Computed values

r2SCAN run on Sr3CaIr2O9 (space group P21/c) (remark: the magnetic order is undecided) finished: net magnetization = 0.27 μB per atom
HSE06 run on SrGa2Te2Se2 (space group Cccm) finished: net magnetization = 0.00 μB per atom
r2SCAN+U run on CaCu2O4 (space group I41/a) finished: net magnetization = 0.00 μB per atom
r2SCAN run on Pd4Ag3 (space group Immm) finished: net magnetization = 0.00 μB per atom